Simulation summary

At the r²SCAN level, BaCaSn (P-62m) shows a density of states at the Fermi level with spin-orbit coupling of 0.014 per eV per atom.
According to r²SCAN, Ta3Mo2Rh (Cmmm) has a density of states at the Fermi level with spin-orbit coupling of 0.37 per eV per atom.
According to r2SCAN+rVV10, La4BiSbAs2 (P2/m) has a density of states at the Fermi level with spin-orbit coupling of 0.09 per eV per atom.
According to r²SCAN, Ca2Rh2Sn (P4/mbm) has a density of states at the Fermi level with spin-orbit coupling of 0.67 per eV per atom.
According to r²SCAN, Y4RuPt (C2/c) has a density of states at the Fermi level with spin-orbit coupling of 0.95 per eV per atom and a cohesive energy E_c including the spin-orbit interaction of 5.23 eV per atom.
At the r²SCAN level, MgPdPtAl (F-43m) shows a density of states at the Fermi level with spin-orbit coupling of 0.36 per eV per atom.
At the r²SCAN level, Bi2Pd3RhO8 (P-1) shows a density of states at the Fermi level with spin-orbit coupling of 0.28 per eV per atom.
At the r²SCAN level, As2FeIrRb (I-4m2) shows a density of states at the Fermi level with spin-orbit coupling of 0.12 per eV per atom.
According to r²SCAN, In2Pd2RhSnY3 (Amm2) has a density of states at the Fermi level with spin-orbit coupling of 0.70 per eV per atom.
At the r²SCAN level, Y2Zr5Ir3 (Cmc21) shows a density of states at the Fermi level with spin-orbit coupling of 0.91 per eV per atom and a cohesive energy E_c including the spin-orbit interaction of 6.22 eV per atom.
At the r²SCAN level, La6PtAu5 (Immm) shows a density of states at the Fermi level with spin-orbit coupling of 0.72 per eV per atom.
At the r²SCAN level, La2AgSn (Fm-3m) shows a density of states at the Fermi level with spin-orbit coupling of 0.44 per eV per atom.